Simulation summary

Crystal	Case	Functional	Remark	Monolayer thickness d between the uppermost atoms of the uncoated substrate and of the molecules, neglecting H [Å]
Cu(100) (clean surface)	ordered monolayer of the carboxylic acid C12H24O2 (R-COOH → RCOO* + ½ H2, R = undecyl), packing density 4.51 molecules/nm², 2 per supercell	rev-vdW-DF2	this kind of calculation missed its lab check	14.2
α-Al₂O₃(0001) (hydroxylated, 15.3 μ-OH/nm²)	ordered monolayer of the aminosilane C22H49NSi (O-H* + R-SiMe2(NMe2) → O-SiMe2R* + HNMe2, R = octadecyl), packing density 2.56 molecules/nm², 2 per supercell	rev-vdW-DF2	this kind of calculation missed its lab check	14.3